First-principles data

When subsurface interstitial S under the stepped Rh(211) surface (1.4 S atoms/nm², most stable site up to 2.15 Å deep) is calculated with BEEF-vdW on rescaled rev-vdW-DF2 geometries (remark: the same calculation in rev-vdW-DF2 missed its lab check on pure metals; a host atom moved far off its site), the S absorption energy relative to H2S(g) − H2(g) (negative if exothermic) is 0.07 eV and the energy relative to adsorbed S is 2.37 eV.
We ran BEEF-vdW on rescaled rev-vdW-DF2 geometries on subsurface F_i in ZrSi2(021) (Si termination) (axes c < a < b, 1.6 F atoms/nm², most stable site 2.58 to 5.16 Å deep) (remark: the same calculation in rev-vdW-DF2 missed its lab check on pure metals) and found that its absorption energy of fluorine with respect to gaseous HF minus half a molecule of H2 (negative values are exothermic) is 1.66 eV and its energy relative to adsorbed F is 3.05 eV.
When Cl at a subsurface interstitial site of Ta(110) (1.6 Cl atoms/nm², most stable site 2.15 to 4.3 Å deep) is calculated with BEEF-vdW on rescaled rev-vdW-DF2 geometries (remark: the same calculation in rev-vdW-DF2 missed its lab check on pure metals), the absorption energy of chlorine with respect to gaseous HCl minus half a molecule of H2 (negative values are exothermic) is 3.06 eV and the energy relative to adsorbed Cl is 5.40 eV.
We ran BEEF-vdW on rescaled rev-vdW-DF2 geometries on subsurface interstitial Si under the Al-terminated γ-TiAl(110) surface (indices of the four-atom cell, 1.5 Si atoms/nm², most stable site up to 2.15 Å deep) (remark: the same calculation in rev-vdW-DF2 missed its lab check on pure metals; a whole plane shifted sideways, so it may depend on the slab's size; metastable, as a structure with a displaced host atom lies over 1 eV lower) and found that its absorption energy (Si taken from solid Si, negative if exothermic) is 2.03 eV.
When H at a subsurface interstitial site of Pd(111) (1.7 H atoms/nm², most stable site 2.15 to 4.3 Å deep) is calculated with rev-vdW-DF2, the reaction energy ΔE for 1/2 H2(g) → absorbed H (ΔE < 0 exothermic) is -0.03 eV.
We ran rev-vdW-DF2 on subsurface S_i in TaSi2(10-12) (Si termination) (1.0 S atoms/nm², most stable site 2.15 to 4.3 Å deep) (remark: this method missed its lab check on pure metals; a host atom moved far off its site; metastable, as a structure with a displaced host atom lies over 1 eV lower) and found that its S absorption energy relative to H2S(g) − H2(g) (negative if exothermic) is 4.16 eV and its energy relative to adsorbed S is 6.42 eV.
We ran rev-vdW-DF2 on subsurface O_i in PtSi(011) (Si termination) (axes b < a < c, 1.3 O atoms/nm², most stable site up to 2.37 Å deep) (remark: this method missed its lab check on pure metals; metastable, as a structure with a displaced host atom lies lower) and found that its O absorption energy relative to H2O(g) − H2(g) (negative if exothermic) is 1.15 eV.
When an interstitial P atom in the subsurface layers of the Si/Ti-terminated Ti5Si3(0001) slab (2.1 P atoms/nm², most stable site 2.15 to 4.3 Å deep) is calculated with r2SCAN+rVV10 on rescaled rev-vdW-DF2 geometries (remark: the same calculation in rev-vdW-DF2 missed its lab check on pure metals; the slab may have a lower magnetic state), the energy of absorption per P atom from PH3 gas with release of 3/2 H2 gas (negative if exothermic) is -2.50 eV and the energy relative to adsorbed P is -0.46 eV.
We ran rev-vdW-DF2 on subsurface Cl interstitial in Si-terminated h-MoSi2(10-11) (1.4 Cl atoms/nm², most stable site 2.15 to 4.3 Å deep) (remark: this method missed its lab check on pure metals; metastable, as a structure with a displaced host atom lies over 1 eV lower) and found that its absorption energy of chlorine with respect to gaseous HCl minus half a molecule of H2 (negative values are exothermic) is 7.49 eV and its energy relative to adsorbed Cl is 8.79 eV.
When subsurface interstitial O under the W(100) surface (1.2 O atoms/nm², most stable site up to 2.15 Å deep) is calculated with RPBE on rescaled rev-vdW-DF2 geometries (remark: the same calculation in rev-vdW-DF2 missed its lab check on pure metals), the O absorption energy relative to H2O(g) − H2(g) (negative if exothermic) is 2.91 eV and the energy relative to adsorbed O is 4.43 eV.
When subsurface interstitial S under the ferromagnetic Ni(100) surface (1.8 S atoms/nm², most stable site 2.15 to 4.3 Å deep) is calculated with BEEF-vdW on rescaled rev-vdW-DF2 geometries (remark: the same calculation in rev-vdW-DF2 missed its lab check on pure metals; a host atom moved far off its site), the S absorption energy relative to H2S(g) − H2(g) (negative if exothermic) is 1.49 eV and the energy relative to adsorbed S is 3.98 eV.
When an interstitial B atom in the subsurface layers of the Al/Rh-terminated RhAl(110) slab (1.3 B atoms/nm², most stable site up to 2.15 Å deep) is calculated with RPBE on rescaled rev-vdW-DF2 geometries (remark: the same calculation in rev-vdW-DF2 missed its lab check on pure metals), the energy of absorption per B atom from BH3 gas with release of 3/2 H2 gas (negative if exothermic) is 0.67 eV and the energy relative to adsorbed B is 0.81 eV.
When B at a subsurface interstitial site of Ru(10-10) (1.4 B atoms/nm², most stable site up to 2.15 Å deep) is calculated with r2SCAN+rVV10 on rescaled rev-vdW-DF2 geometries (remark: the same calculation in rev-vdW-DF2 missed its lab check on pure metals; a host atom moved far off its site), the energy of absorption per B atom from BH3 gas with release of 3/2 H2 gas (negative if exothermic) is -0.62 eV and the energy relative to adsorbed B is 0.79 eV.
When interstitial Si in the subsurface of Al-terminated θ-CuAl2(001) (1.4 Si atoms/nm², most stable site 2.15 to 5 Å deep) is calculated with r2SCAN+rVV10 on rescaled rev-vdW-DF2 geometries (remark: the same calculation in rev-vdW-DF2 missed its lab check on pure metals; metastable, as a structure with a displaced host atom lies lower), the absorption energy (Si taken from solid Si, negative if exothermic) is 2.15 eV and the energy relative to adsorbed Si is 2.11 eV.
We ran BEEF-vdW on rescaled rev-vdW-DF2 geometries on subsurface interstitial H under the Mo(100) surface (1.3 H atoms/nm², most stable site 2.15 to 4.3 Å deep) and found that its reaction energy ΔE for 1/2 H2(g) → absorbed H (ΔE < 0 exothermic) is 0.63 eV.
When subsurface F_i in Al3Ti(110) (Al termination) (1.4 F atoms/nm², most stable site up to 2.15 Å deep) is calculated with rev-vdW-DF2 (remark: this method missed its lab check on pure metals), the absorption energy of fluorine with respect to gaseous HF minus half a molecule of H2 (negative values are exothermic) is 0.38 eV and the energy relative to adsorbed F is 1.90 eV.